Simulation summary

- chalcopyrite zinc silicon diarsenide, substitutional Nd on the Zn site (Nd_{Zn}): r2SCAN with HSE06 band edges unpaired electrons outside 4f shells (charge +1) 0.00, unpaired electrons outside 4f shells (charge 0) 1, unpaired electrons outside 4f shells (charge -1) 0.00
- CuEr3S7Sn (No. 173), Er monovacancy (V_{Er}): r2SCAN with HSE06 band edges (remark: further charges may be stable) unpaired electrons outside 4f shells (charge +1) 0.00, unpaired electrons outside 4f shells (charge -2) 1, unpaired electrons outside 4f shells (charge -3) 0.00
- Bi2Si3O9 (P63/m), Sm on Bi's site: r2SCAN with HSE06 band edges unpaired electrons outside 4f shells (charge +1) 1, unpaired electrons outside 4f shells (charge 0) 0.00
- ordered CdSn0.5Si0.5P2 (No. 82), substitutional Tm on the Cd site (Tm_{Cd}), 2c site (0, 0.5, 0.25): r2SCAN with HSE06 band edges unpaired electrons outside 4f shells (charge +1) 0.00, unpaired electrons outside 4f shells (charge 0) 1, unpaired electrons outside 4f shells (charge -1) 0.00
- Ba3O9W2 (No. 167), substitutional Pm on the Ba site (Pm_{Ba}): r2SCAN with HSE06 band edges unpaired electrons outside 4f shells (charge +1) 0.00, unpaired electrons outside 4f shells (charge 0) 1, unpaired electrons outside 4f shells (charge -1) 0.00
- BaGe2O5 (barium digermanate) (No. 64), substitutional Er on the Ba site (Er_{Ba}): r2SCAN with HSE06 band edges (remark: further charges may be stable) unpaired electrons outside 4f shells (charge +1) 0.00, unpaired electrons outside 4f shells (charge 0) 1
- Mg3WO6 (R-3), Sm on Mg's site: r2SCAN with HSE06 band edges (remark: further charges may be stable) unpaired electrons outside 4f shells (charge +1) 0.00, unpaired electrons outside 4f shells (charge 0) 1
- Cs3DyS6Tb2 (No. 12), Tb monovacancy (V_{Tb}): r2SCAN+rVV10 with HSE06 band edges (remark: further charges may be stable) unpaired electrons outside 4f shells (charge +3) 0.00, unpaired electrons outside 4f shells (charge +1) 0.00, unpaired electrons outside 4f shells (charge -2) 1, unpaired electrons outside 4f shells (charge -3) 0.00
- ordered MgTe0.75S0.25 (No. 31), substitutional Tb on the Mg site (Tb_{Mg}), site multiplicity 4, Wyckoff letter b, coordinates 0.23, 0.68, 0.0: r2SCAN+rVV10 with HSE06 band edges (remark: further charges may be stable) unpaired electrons outside 4f shells (charge +1) 0.00, unpaired electrons outside 4f shells (charge 0) 1
- DyNbO4 (dysprosium orthoniobate) (No. 88), substitutional Mg on the Dy site (Mg_{Dy}): r2SCAN with HSE06 band edges unpaired electrons outside 4f shells (charge +2) 1, unpaired electrons outside 4f shells (charge +1) 0.00, unpaired electrons outside 4f shells (charge -1) 0.00
- B-tantalum(V) oxide, substitutional Er on the Ta site (Er_{Ta}): r2SCAN with HSE06 band edges (remark: further charges may be stable) unpaired electrons outside 4f shells (charge 0) 0.00, unpaired electrons outside 4f shells (charge -1) 1, unpaired electrons outside 4f shells (charge -2) 0.00
- PbTeO₃ (P4₁, no. 76), Ho atom occupying a Pb lattice site: r2SCAN with HSE06 band edges unpaired electrons outside 4f shells (charge +1) 0.00, unpaired electrons outside 4f shells (charge 0) 1, unpaired electrons outside 4f shells (charge -1) 0.00